cobalt monoaluminide [#221], Clᵢ diffusion, under 1 bar of Cl2, as if the solution stayed dilute and no compound formed / r²SCAN + harmonic transition-state theory (remark: not checked against measurements; run without spin, though r2SCAN would give the crystal moments; the small cell strains the interstitial, raising its energy; the small cell strains the saddle, raising its energy) / common logarithm of the permeability coefficient in atoms per metre per second at 100 °C: -91.1 / common logarithm of the permeability coefficient in atoms per metre per second at 400 °C: -42.6 / common logarithm of the permeability coefficient in atoms per metre per second at 800 °C: -20.1
the gas-phase dissociative electron attachment e⁻ + BMe2(SiCl3) → BMe2⁻ + SiCl3 / ωB97M-V//ωB97X-D3(BJ) (remark: not checked against measurements) / 0 K thermochemical limit for the reaction: 3.85 eV
elementary step *SiClF → *SiF + *Cl on the Si/Ti-terminated (131) facet of TiSi₂ (C54 structure, a < b < c) / RPBE//rev-vdW-DF2 (remark: no saddle was found on the path) / ΔE_max of the proposed path vs. adsorbed reactant: 0.01 eV
hydroxyl-covered (0001) face of alpha-Al₂O₃ bearing 15.3 bridged OH groups per square nanometre, surface O atom (bonded to H and Al, and to Ta of the adsorbate; donating an H bond to O; 0.8 Å above the adsorbate-free surface's top heavy atom) beside intact adsorbed TaCl5, coverage 0.73 per nm² / HSE06 ΔSCF on r²SCAN+rVV10 geometries (remark: its lab check passed, but had no case like this; a bond of the surface opens) / O 1s BE (vs. E_vac of the adsorbate-free surface, one-point calibration to experiment): 535.80 eV / O 1s binding energy shift relative to the substrate peak: 1.65 eV
3C-carborundum [#216], carbon self-interstitial (Cᵢ), 3C polytype, charge 0, spin 1, about D2d symmetry, nucleus: Si with 4 C at 1.87 to 1.89 Å, 7.33 Å from the atom with the most spin, mean of 8 alike / r²SCAN on HSE06 geometries / net unpaired spin inside the atomic Voronoi polyhedron: 0.002 electrons
isolated Ar⁰–Hf⁰ atom pair, lowest electronic state found, relative to the separate atoms / scalar-relativistic LDA (remark: not checked against measurements) / interaction potential at an internuclear distance of 0.7 Å: 558.5 eV / interaction potential at an internuclear distance of 0.8 Å: 341.6 eV / interaction potential at an internuclear distance of 0.9 Å: 212.6 eV
S substituting for Si at the coincidence interface of tetragonal WSi2(110) with Ta-terminated WC-type TaN(0001), substituting for Si 1.1 Å from the interface plane, one solute atom per 0.71 nm², matched at 4:9 surface cells, rotated by 0.2°, TaN strained by 3.1% and 2.3% / r2SCAN (remark: not checked against measurements; an idealized interface, with no sites tried inside the TaN) / impurity segregation energy with respect to a substitutional lattice site in bulk WSi₂ (negative if bound): -0.73 eV
pentatungsten trisilicide [#140], silicon-on-tungsten antisite defect (Si_W), site of multiplicity 16 and symmetry m.. / RPBE + dilute-defect thermodynamics (remark: not checked against measurements) / effective formation energy at 300 °C in the stoichiometric crystal: 2.17 eV / apparent defect formation energy at 300 °C, 0.2 at.% excess Si: 1.22 eV / apparent defect formation energy at 300 °C, 0.2 at.% excess W: 2.52 eV
gas-phase reaction Zr(N(CH3)2)4 + cyclo[OSiH2OSiH2] → Zr(OSiH2OSiH2N(CH3)2)(N(CH3)2)3, second reactant: a molecular model of a siloxane ring of two Si; surface modeled: silica / ωB97X-D3(BJ) / molar entropy of the transition structure for elementary step 2 of 2 on the singlet PES relative to the separated reactants (298 K, 1 bar): -205.8 J/(mol K) / change in zero-point energy from the free reactants to the transition state of step 2 of 2 on the singlet surface: 12.1 kJ mol⁻¹
amorphous InZnO_x (In/Zn = 2/1), interstitial H (charge 0; as H on metal; nearest metals Zn at 1.7 Å, In at 2.1 Å, Zn at 3.0 Å, Zn at 3.3 Å and In at 3.4 Å) / HSE06 on r²SCAN geometries (remark: not checked against measurements; a learned potential made the glass; the structure isn't a minimum in HSE06; this form is never the stable one in HSE06) / standard deviation of the complete electron paramagnetic resonance line shape from hyperfine coupling to indium, gallium and hydrogen nuclei: 33.5 mT / standard deviation of the complete electron paramagnetic resonance line shape from hyperfine coupling to all indium, gallium and hydrogen nuclei but the single largest contributor: 16.4 mT / spin-density participation ratio normalised to a cell of about 170 atoms: 0.036
Zr in place of one Al atom 4.9 Å below the Al/Sc-terminated Al3Sc(111) surface / RPBE on rescaled rev-vdW-DF2 geometries (remark: the same calculation in rev-vdW-DF2 missed its lab check on pure metals) / substitution energy of Zr for Al relative to bulk Zr and bulk Al: 1.03 eV
the reaction Mo(CO)3* → Mo(CO)2* + CO* on Si-terminated hexagonal MoSi2(10-11) / harmonic transition-state theory on r²SCAN+rVV10//rev-vdW-DF2 (remark: the same calculation in rev-vdW-DF2 missed its lab check on barriers; no saddle, and the path may rise further) / 200 °C forward rate constant, log10(k/s⁻¹): 8.0 / 300 °C forward rate constant, log10(k/s⁻¹): 8.9 / 400 °C forward rate constant, log10(k/s⁻¹): 9.6
SiMe4 adsorbed on bare RuAl(110), coverage 1.00 per nm², intact / rev-vdW-DF2 (remark: the same calculation in r2SCAN+rVV10 missed its lab check) / Ead (negative values indicate attraction to the surface): -0.60 eV
InGaZnO₄ (amorphous, low density, 4.75 g/cm³), In atom (bonded to 6 O at 2.05 to 2.42 Å), defect-free, quenched sample 6 / HSE06 on r²SCAN geometries (remark: such values missed their lab check, which had only other elements; a learned potential made the glass) / indium-115 quadrupolar coupling C_Q: 381 MHz
gas-phase electron-impact dissociative ionization GaF₃(C₂H₄) + e⁻ → C₂H₄⁺ + GaF₃ + 2e⁻ / ωB97M-V//ωB97X-D3(BJ) (remark: not checked against measurements) / 0 K thermochemical limit for the reaction: 10.95 eV
first transition state in the aqueous cleavage of the Si-O bond of SiF2-O in the ring SiF2O(SiH2O)3 (a cluster model of SiO2) by water, 3 further explicit waters, in pure water, associative path; at this point: Si-O forms / ωB97M-V/SMD//B3LYP-D4 / Wiberg bond index (WBI) for the Si-O bond to the departing group: 0.73 / IAO partial charge of the central Si: 2.02 e / IAO atomic charge on the departing O atom: -1.01 e / WBI of the forming Si–O bond: 0.22
Ge (Fd-3m) with In on 1.85% of the Ge sites (8.1×10²⁰ cm⁻³), periodic array of neutral dopants, at the undoped r2SCAN lattice, no spin-orbit coupling, conduction band edge taken at L / TASK on r²SCAN geometries (remark: not checked against measurements) / distance of EF below the VB edge (undoped host, equal number of holes, jellium countercharge): 0.400 eV
gas-phase reaction HfI(OMe)3 → HfI(OMe)2 + OMe / PBE0-D3(BJ) / d(Hf-O) to the leaving ligand in the reactant: 1.894 Å / total WMBO to the leaving ligand: 1.04 / relaxed force constant of the bond that breaks: 436 N/m / Bader charge of the leaving ligand in the reactant: -0.64 e / vertical bond dissociation energy, electronic energy only: 519 kJ mol⁻¹
B at the Σ11 (332)[1-10] symmetric tilt grain boundary in bcc Mo, interstitial, 4.3 solute atoms per nm² / r²SCAN + Landauer transport (remark: this method missed its lab check on pure metals' clean boundaries; may not be converged) / ΔγGB (specific resistance change from the clean GB): 0.155 fΩ m² / areal resistance: 1.07 fΩ m² / average electron reflection coefficient: 56.3 % / specific Landauer conductance (per unit area): 0.5262 ×10¹⁵ S/m²
Hf₀.₅Zr₀.₅O₂ with the monoclinic P21/c structure, Gd acceptors on 6.25% of the cation sublattice, O-site vacancies (1.56%) providing charge compensation, clamped to the polar phase's (001) plane at 0% biaxial strain, in its own lowest orientation, one quasi-random Hf15Zr15Gd2O63 cell / HSE06 on r²SCAN+rVV10 geometries (remark: not checked against measurements; 4f levels left out) / calculated bandgap (counting any defect levels): 5.4 eV
the reaction Ta(NH)I* + H* → Ta(NH)* + HI* on N-terminated ε-TaN(10-11) / r²SCAN+rVV10//rev-vdW-DF2 (remark: this method puts whole depositions too far uphill) / ΔEr (each adsorbed species calculated separately): 2.83 eV
octafluorocyclobutane adsorbed on bare anatase TiO2(101), coverage 0.86 per nm², intact / r²SCAN+rVV10 / shortest bond from adsorbate F to surface Ti: 2.44 Å / largest change in C-F bond length on adsorption: 0.020 Å
gaseous Y(SMe)3, name: tris(methanethiolato)yttrium / r²SCAN-D4//ωB97X-D3(BJ) (remark: not checked against measurements) / IE_v: 8.01 eV / IP_ad: 7.74 eV / vertical electron affinity EA_v: 0.90 eV / EA_adiab: 1.02 eV / anion VDE: 1.14 eV
gas-phase reaction MgI2 → MgI + I / a collision-limit estimate on ωB97M-V//PBE0-D3(BJ) (remark: not checked against measurements) / upper-bound log10 k(p→∞) at 200 °C, with k in s⁻¹: -19.0 / upper-bound log10 k(p→∞) at 300 °C, with k in s⁻¹: -12.8 / upper-bound log10 k(p→∞) at 400 °C, with k in s⁻¹: -8.4
substitutional Cl at the O site in a-InGaZnO with In:Ga:Zn = 2:1:1, at an O site originally bonded to Zn at 1.99 Å, Zn at 2.02 Å, In at 2.15 Å, In at 2.17 Å / r2SCAN (remark: a learned potential made the glass; not checked against measurements; one site in one model) / V_O filling energy per ½Cl₂ (charge 0 vacant, +1 occupied, εF at the CBM, negative if energy is released): -2.51 eV / V_O filling energy per ½Cl₂ (charge +2 vacant, +1 occupied, εF at the CBM, negative if energy is released): -2.62 eV
O_i near the SiO₂/Si₃N₄ interface, 2.4 Å into the amorphous Si3N4 from interface 1, bonded to 2 Si at charge 0, bonded to 2 Si at charge -2, Fermi level at the VBM of amorphous Si3N4, against O2 molecules / r2SCAN (remark: one site in one model; not checked against measurements) / defect formation energy in charge state 0: -1.88 eV / defect formation energy in charge state -1: -0.40 eV / defect formation energy in charge state -2: 0.53 eV
amorphous In-Ga-Zn-O (In:Ga:Zn = 5:1:6), O atom (of those within 4 Å) whose 1s level changes most at an O vacancy holding one H (charge +1) / LAK ΔSCF on r²SCAN geometries (remark: not checked against measurements; a learned potential made the glass; without the cell's charged background, about 0.2 eV higher per unit of positive charge; some sites include a lasting rearrangement of the glass) / mean O 1s core-level binding-energy shift over 12 sites (relative to the O mean in the defect-free film): 0.11 eV / minimum ΔEB(O 1s) over 12 sites, referenced to the mean for O in the defect-free film: -0.67 eV / Eb(O 1s, highest of 12 sites) − Eb(O 1s, defect-free film mean): 0.83 eV
amorphous SiO₂ with 4.1×10¹⁴ OH/cm², reaction [C4H9O3P]H* + Mo(NtBu)2(NMe2)2 → [C4H9O3P]Mo(NtBu)2(NMe2)* + HNMe2 (Mo(NtBu)2(NMe2)2 = bis(tert-butylimido)bis(dimethylamido)molybdenum) at a full inhibitor layer of butylphosphonic acid (bound by BuPO3H2 + OH* → PC4H10O3* + H2O; 3.4 per nm²), less one molecule per cell,, 1.45 nm² cell / optB88-vdW//r²SCAN+rVV10 (remark: not checked against measurements; a lower path may exist; one patch of a glass that a learned potential made; the slab has a lower form; the top may be a constrained point on the way into the layer) / TS energy relative to separated reactants: -1.14 eV
aqueous scission of the silicon–oxygen bond in SiF₃-OSi(OH)₃ (a molecular model for SiO₂) by H₃PO₄ in the presence of H₃O⁺, 3 further explicit waters, etchant at 1 mol/L, its parts already together, associative path / PBE0-D3(BJ)/SMD//B3LYP-D4 (remark: this method missed its lab check) / Gibbs free energy barrier at 25 °C (largest rise from the reactants or any preceding minimum): 53.0 kJ mol⁻¹ / log10 of the per-bond transition state theory rate in s⁻¹ at 25 °C with 1 M preformed etchant complex: 3.5
gas-phase protolysis Ir(acac)(cod) + HCl → Ir(cod)Cl + Hacac, Hacac: acetylacetone (enol), acac: acetylacetonate, cod: 1,5-cyclooctadiene / PW6B95-D3(BJ)//ωB97X-D3(BJ) (remark: the same calculation in ωB97M-V missed its lab check on activation energies; the saddle lies below the separated products) / 298 K activation enthalpy for the singlet channel measured from the separated-reactant asymptote: 35.5 kJ mol⁻¹
the gas-phase ligand exchange RhCl3 + AlH3 → RhHCl2 + AlH2Cl / ωB97X-D3(BJ) / new Rh–H bond length in the first product: 1.51 Å / BO_Mayer(Rh–H) of the new bond in product 1: 0.94 / Hirshfeld partial charge on the Rh atom of the first product: 0.44 e / Al-Cl bond length in the second product (bond formed by the reaction): 2.10 Å / Mayer's bond order for the new aluminum-chlorine bond in the second-listed product: 1.18 / Hirshfeld atomic charge of Al in the second reaction product: 0.52 e
sublimation 1/2 In2(CH2SiMe3)4(OiPr)2(s) → InC11H29OSi2(g) (CH2SiMe3 has SMILES C[Si](C)(C)[CH2-]), molecular crystal, space group P-1, 2 formula units per primitive cell / PBE0-D4//rev-vdW-DF2 (remark: the same calculation in rev-vdW-DF2 missed its lab check on differences between like compounds) / static sublimation energy without vibrational contributions: 175.1 kJ mol⁻¹ / sublimation enthalpy at 298 K, estimated as the static lattice energy magnitude minus 2RT: 170.1 kJ mol⁻¹